Compound  Space group  System  Method  Remark  Result
thortveitite-type yttrium disilicate  -  Sc at the Y position (ScY), substitution level 1/6  r²SCAN  -  computed largest Eg near the Fermi energy 5.459 eV; computed highest occupied to lowest unoccupied eigenvalue gap 5.459 eV
(110) tetragonal intermetallic ScHfZn2 surface  P4/mmm  6.9 Å slab  PBEsol  -  work function 4.01 eV
tetragonal intermetallic MgMo4Ir5  P4/mmm  neutral Ir vacancy defect (VIr) (site 3 of 3), vs. pure elements, 40 atoms/cell  r²SCAN  doubtful  formation energy E_f 3.41 eV
Sr2PdO4  Pbam  (010) surface, 4.9 Å film  r²SCAN  -  ionization potential (IP) 3.71 eV
cubic intermetallic Ni3In  Pm-3m  -  MS0  -  electronic DOS in a window of about ±0.4 eV centered on the Fermi energy 0.546 states/eV per atom; spin polarization near the Fermi level -40.34 %; maximum local spin moment 0.434 μB
(100) tetragonal intermetallic ZrNi2Cu surface  I4/mmm  7.6 Å slab  HSE03+SOC  -  work function 3.90 eV
tetragonal intermetallic Mg3La4Y  P4/mmm  -  r2SCAN+SOC  -  electronic DOS in a window of about ±0.2 eV centered on the Fermi energy 1.187 states/eV per atom
(10-10) trigonal intermetallic V2Ru surface  P-3m1  10.7 Å slab  r2SCAN+D3(BJ)  -  work function 3.92 eV
monoclinic AuClF  C2/c  -  vdW-DF3-opt2  -  computed bandgap 0.00 eV
tetragonal lithium orthoniobate (Li3NbO4)  I4/mmm  (100) surface, 10.2 Å slab  MVS  -  CBM depth below vacuum 4.53 eV
monoclinic cesium strontium tin selenide (Cs2SrSn2Se4)  C2/m  (010) surface, 8.5 Å slab  HSE06  doubtful: the cells may differ in a second way, such as a distortion that only some of them made, so their differences needn't come from the stated change  CBM depth below vacuum 2.55 eV
hexagonal intermetallic Zr2CoGa3  P6_3/mmc  -  MACE-MPA-0 (machine-learned potential)  -  formation energy from the elements -0.55 eV/atom
tetragonal intermetallic TiPd2  I4/mmm  Li at the Pd position (LiPd), substitution level 1/18  LDA  doubtful: it includes the strain energy of another functional's geometry  ΔE_sub 0.37 eV
orthorhombic titanium indium nitride (Ti3InN)  Cmmm  neutral N vacancy defect (VN), vs. pure elements, 30 atoms/cell  HSE06  doubtful: it includes the strain energy of another functional's geometry  formation energy E_f 4.90 eV
trigonal intermetallic Ca2PdAu3In2  P3m1  neutral Ca vacancy defect (VCa) (14-fold site), vs. pure elements, 32 atoms/cell  r2SCAN+SOC  doubtful: it includes the strain energy of another functional's geometry  formation energy E_f 3.15 eV
L21 GaMnCo2  -  Re at the Mn position (ReMn), 25% Re doping  r²SCAN  -  unit-cell edge length a 5.729 angstrom; ⟨dNN⟩ (dopant site, 8-fold coordination) 2.459 angstrom; change in average atomic volume 2.772 %